Simulation summary

At the GGA-PBEsol level, a random distribution of interstitial oxygen in Mo (Im-3m, #229) (N_defects/N_sites = 12.0/100) shows a typical nearest-neighbor distance d(O–O) of 3.16 angstrom, a typical interatomic distance from oxygen to the closest molybdenum atom of 2.00 angstrom and a typical nearest-neighbor distance d(Mo–Mo) of 2.59 angstrom.